* Fe$_3$GaGe$_2$ (P6/mmm): PET-OMat-S (machine-learned potential) elastic stiffness constant C$_{44}$ 55.70 GPa, polycrystalline Poisson's ratio ν (Hill average) 0.250, longitudinal sound velocity v$_l$ (polycrystalline) 5.589 km/s, polycrystalline transverse sound velocity 3.226 km/s, Debye temperature from elastic constants 437.5 K